1. Pd6La2P, (0001)-cut slab, thickness t ≈ 11 Å (ordered-cell indices): PBEsol electron work function 4.3 eV
2. Fe4Pt4Ni5 (P-1), neutral Ni-on-Fe antisite, 26-atom cell: r2SCAN mean density of states in a window of roughly ±0.4 eV centred on E_F 0.635 states/eV per atom, spin polarisation in the vicinity of the Fermi level -56.55 %, total magnetic moment per cell 33.51 μ_B, maximum atom-resolved spin moment 3.323 μ_B